DFT results

r²SCAN gives LaMn$_6$Sn$_4$Ge$_2$ (10$\bar{1}$1) (P6/mmm, #191) (12.2 Å thick) (remark: doubtful) a surface energy σ of 0.9 J/m2.
HISS gives the (0001) surface of Ti6Bi2N (P-3m1) (19.2 Å film) (remark: doubtful: it includes the strain energy of another functional's geometry) a surface energy σ of 1.7 J/m2.